Calculated properties

crystal & space group & system & method & remark & vF (Fermi-surface average) [×10⁵ m/s] \\
\hline
Mo2BC & Cmcm & r2SCAN structure, axes c < a < b & LAK & the lattice has imaginary phonons at 295 K in one or more functionals & 5.42 \\